First-principles data

When monoclinic Ge2HfZrO6 in Pm ((1,1) superlattice) is calculated with r2SCAN, the formation energy is -2.70 eV per atom.
When CsRbCaMgSb2 in Pmm2 (1 + 1 superlattice) is calculated with HSE06, the formation energy is -0.78 eV per atom.
When orthorhombic Zr2Ti2IrCu in Pmm2 ((2,2) superlattice) is calculated with TM (remark: doubtful: it includes the strain energy of another functional's geometry), the formation energy is -0.32 eV per atom.
We ran HSE06 on Sr2OTe in P4/nmm (remark: doubtful: two programs disagree under PBEsol) and found that its formation energy is -2.37 eV per atom.
When orthorhombic CsRbMgCdSb2 in Pmm2 ((1,1) superlattice) is calculated with PET-OMAD-S (machine-learned potential), the formation energy is -0.50 eV per atom.
When orthorhombic TiNbMoCu in Pmmm ((2,2) superlattice) is calculated with BEEF-vdW, the formation energy is -0.06 eV per atom.
When orthorhombic V2SnSb in Pmmm ((1,1) superlattice) is calculated with LAK (remark: doubtful: it includes the strain energy of another functional's geometry), the formation energy is -0.06 eV per atom.
When tetragonal OsMnSn4 in I422 is calculated with r2SCAN (remark: doubtful: it includes the strain energy of another functional's geometry), the formation energy is 0.05 eV per atom.
When L12 NbCo3 in Pm-3m is calculated with HSE06 (remark: doubtful: it includes the strain energy of another functional's geometry), the formation energy is 0.30 eV per atom. In the lab, NbCo3 (phase not stated) shows a formation enthalpy of -14.1 kcal/mol, or -0.153 eV/atom (298 K).
We ran r2SCAN on orthorhombic Ba2ZrNbO6 in Pmma ((2,2) superlattice) and found that its formation energy is -3.40 eV per atom.
We ran PBEsol on HfAuIn in F-43m and found that its formation energy is -0.45 eV per atom.
When monoclinic Ba4Cu3Ag3 in P2_1/m ((2,2) superlattice) is calculated with vdW-DF (remark: doubtful: it includes the strain energy of another functional's geometry), the formation energy is -0.25 eV per atom.
When HfSnPb in C2/m (2 + 2 superlattice) is calculated with rMS-RPBEl (remark: doubtful: it includes the strain energy of another functional's geometry), the formation energy is -0.10 eV per atom.
We ran PET-OMat-S (machine-learned potential) on Mo2IrPt5 in Amm2 and found that its formation energy is -0.23 eV per atom.
When rhombohedral Ca2Cu3Ga in R-3m is calculated with PET-OMat-S (machine-learned potential), the formation energy is -0.23 eV per atom.
When 3R-NbS2 is calculated with LDA (remark: doubtful: it includes the strain energy of another functional's geometry), the formation energy is -1.33 eV per atom. In the lab, NbS2 (phase not stated) shows a formation enthalpy of -356 kJ/mol (298.15 K).